Task: estimate the optB88-vdW result for a 2D sheet of monoclinic Zr2TiS4Se2 (#8) (1L).
Answer: electron affinity 5.60 eV

Task: estimate the DFT (r2SCAN) result for orthorhombic Cu2ZnAlGa (#42).
Answer: formation energy -0.13 eV/atom

Q: What does MACE-MPA-0 (machine-learned potential) give for P incorporated on the O sublattice in anti-CdI2-type dititanium monoxide (1 out of 9)?
A: The substitution energy is 3.99 eV.

Q: What does vdW-DF-C09 give for a 2D sheet of trigonal AlSCl (#156) (N = 3 layers) (remark: doubtful)?
A: The electron affinity is 6.88 eV.

Task: estimate the SevenNet-l3i5 (machine-learned potential) result for tetragonal BaSrLa8Mg2 (#139).
Answer: shear modulus (Hill average) 5.89 GPa, Young's modulus (Hill average) 16.37 GPa, highest zone-centre vibration of the computed cell 157.3 cm⁻¹, energy of mixing from SrLa4Mg and BaLa4Mg in the P4/mmm structure -1.997 meV/atom, Poisson's ratio (Hill average) 0.390 and longitudinal speed of sound in a polycrystal 2.526 km/s

Task: estimate the DFT-PBEsol result for Zn substituting for Ag in CaYAgCu (F-43m) (1 in 8).
Answer: substitution energy 0.01 eV

Task: estimate the DFT (r2SCAN) result for tetragonal AgIn5Se8 (#111).
Answer: shear modulus (Hill average) 14.55 GPa, Young's modulus (Hill average) 37.49 GPa, elastic constant C11 44.77 GPa, elastic constant C12 30.71 GPa, elastic constant C13 20.95 GPa and elastic constant C33 36.55 GPa

Task: estimate the r2SCAN+SOC result for a neutral Ga vacancy in YGaAl2 (P4/mmm) (32-atom cell).
Answer: density of states within about 0.4 eV of the Fermi level 0.354 states/eV per atom